Computed values

r2SCAN ΔSCF on HSE06 geometries run on SiO2 layer on the 4H-SiC(1-100) surface, added C atom (bonded to 3 C at 1.41 to 1.55 Å; 0.9 Å into the 4H-SiC from the interface) at interstitial C (charge 0; 0.9 Å into the 4H-SiC from the interface) in a stack (remark: atoms' shifts narrowly missed their lab check; one small model of the interface; includes a wider rearrangement of the stack; atoms move off their sites) finished: C 1s XPS chemical shift from the mean binding energy in the defect-free 4H-SiC interior = 2.35 eV
DFT (PBEsol) run on amorphous SiO2 with 4.1 OH/nm², band of the rock of CH2 bonded to C and N (mixed with the rock of CH3 bonded to C; 2 modes per cell) at the reacting site after the step O-H* + SiMe3(NEt2) → O-SiMe2(NEt2)* + CH4, in-plane cell area of 1.5 nm² (remark: not checked against measurements; one small patch, and a learned potential made the glass; the product may have lower forms) finished: IR intensity per cell with the field normal to the surface = 3.0 km/mol
r2SCAN+rVV10//rev-vdW-DF2 run on SiCH3 adsorbed on the CH3-precovered Si-terminated NiSi2(111) surface (5.2 CH3/nm²), in-plane cell area 1.15 nm² (remark: the same calculation in rev-vdW-DF2 missed its lab check on clean surfaces) finished: E_form (ref. CH4(g), SiH4(g), H2(g)) = 0.19 eV, change in adsorption energy relative to the clean surface (positive = weaker binding) = 0.06 eV
r2SCAN ΔSCF on r2SCAN+rVV10 geometries run on clean m-ZrO2(-111), surface Zr atom (bonded to 6 O, and to O of the adsorbate; 1.4 Å below the adsorbate-free surface's top heavy atom; one of 2 alike) beside reacted CF3COOH (split into C2F3O2 (on Zr) and H (on O)), areal coverage of 0.75 per square nanometer (remark: its lab check passed, but had no case like this; other products may be lower; less sure for a transition metal in a compound) finished: XPS chemical shift of Zr 3d5/2 from the substrate component = 0.01 eV, initial-state component of the Zr 3d5/2 binding energy shift with respect to the substrate line = -0.07 eV, Zr 3d5/2 core-level shift from the substrate line (final-state part only) = 0.08 eV
r2SCAN+rVV10 run on cluster of 4 Mn atoms on adsorbate-free Si(100) in the p(2×2) buckled-dimer reconstruction, most favorable stacked or standing-up configuration (remark: an atom lies within the surface; the heaped form may be barely stable, or a saddle) finished: smallest Mn-Mn separation within the cluster = 2.72 Å, min. distance to a surface silicon atom = 2.44 Å, Bader charge transfer from the cluster to the support (positive when the cluster loses electrons) = 2.17 e, net Hirshfeld spin moment of the cluster = 0.6 μB, E_adh (vs. isolated cluster at its as-adsorbed geometry, positive if bound) = 9.37 eV
rev-vdW-DF2 run on (0001) surface of β-Si3N4 bearing 6.0 NH2 and 6.0 NH per square nanometer, band of the rock of NH2 bonded to Hf (one mode per cell) at the reacting site after the step N-HfCl(NH2)2* + NH3 → N-Hf(NH2)3* + HCl (earlier: HfCl4 binds at N-H and loses Cl as HCl, then NH3 replaces the grafted group's Cl with NH2, releasing HCl (twice)), in-plane cell area of 1.5 nm² (remark: not checked against measurements; the product may have lower forms; less sure, as it couples to atoms that were held) finished: IR intensity per cell with the field normal to the surface = 14 km/mol
PBE0-D3(BJ)//ωB97X-D3(BJ) run on Al(CH3)2Cl + (CH3)3CNH2 → Al((CH3)3CNH)(CH3)Cl + CH4 (protonolysis, gas phase) finished: enthalpy of reaction at 298 K = -90.3 kJ mol⁻¹
TASK run on O vacancy near an interface of the ZrO2/SiO2/Si(001) stack, d = 2.8 Å on the amorphous ZrO2 side of interface 3 (second SiO2/ZrO2 interface), coordinated by 4 Zr (remark: one site in one model; the glass itself may hold the carrier; the defect moves or rebonds away from this site; a lower structure may be missing; the same calculation in HSE06 missed its lab check) finished: E_t − E_v (+2/0), Si = 0.56 eV